With RPBE//rev-vdW-DF2, we obtain for the reaction CH2CH* + O* → CH2C* + OH* on Mo(111) (remark: not checked against measurements) a reaction energy with each species adsorbed separately of 0.01 eV.

Calculations on the Langmuir–Hinshelwood step cyclo[C(C(CH2)2)CHCHC(CH3)CHCH](a) + O(a) → cyclo[C(C(CH2)2)CCHC(CH3)CHCH](a) + OH(a) over Ru(10-15) with optB88-vdW//rev-vdW-DF2 (remark: not checked against measurements) yield a reaction energy with each species adsorbed separately of 0.35 eV.

With r2SCAN+rVV10//rev-vdW-DF2, we obtain for MoO(NH2)(OH)* + H* → MoO(NH2)* + H2O* on the Mo/N-terminated β-Mo2N(001) surface (remark: this method puts whole depositions too far uphill) a reaction energy with each species adsorbed separately of 0.78 eV.

With rev-vdW-DF2//r2SCAN+rVV10, we obtain for the reaction [C2H3O2]* + HfCp2Me2 → Me* + [C2H3O2]Hf(C5H5)2Me (HfCp2Me2 = bis(cyclopentadienyl)dimethylhafnium) at a full inhibitor layer of acetic acid (bound by AcOH + OH* → C2H3O2* + H2O; 3.4 per nm²), less one molecule per cell, on amorphous SiO2 surface with an OH density of 4.1 nm⁻² (1.45 nm² of surface per supercell) (remark: not checked against measurements; one patch of a glass that a learned potential made; the slab has a lower form) an energy change of reaction from isolated reactants to adsorbed products of -1.91 eV and an overall energy change of reaction from isolated reactants to isolated products of -0.91 eV.

Calculations on the reaction RhCl(PF3)* → RhCl* + PF3* on Rh(111) precovered with 4.0 I per nm² (1.01 nm² cell) with rev-vdW-DF2 (remark: this method puts whole depositions too far uphill) yield a reaction energy with each species adsorbed separately of -0.17 eV.

With RPBE//rev-vdW-DF2, we obtain for the elementary step CH3Cl* + * → CH3* + Cl* on Ir(111) (remark: not checked against measurements) a reaction energy with each species adsorbed separately of -0.75 eV.

With optB88-vdW//rev-vdW-DF2, we obtain for the reaction CHCCHCHC* → CCHCHC* + CH* on Si-terminated C49-TiSi2(021) (axes a < c < b) (remark: not checked against measurements) a reaction energy with each species adsorbed separately of -0.09 eV.

Calculations on the etch step *Ti + *OH + HF(g) + NH3(g) → *Ti-F + H2O(g) + NH3(g) (HF turning OH into H2O, with NH3 as the proton's relay) on hydroxylated anatase TiO2(001) with 4.7 terminal OH/nm² (periodic surface cell, 1.28 nm² in area) with HSE06-D3(BJ)//r2SCAN+rVV10 (remark: not checked against measurements; the product is barely a minimum) yield an energy of the adsorbed products relative to the separated reactants, before desorption of -1.42 eV and a combined desorption energy of the two gas-phase products of 1.05 eV.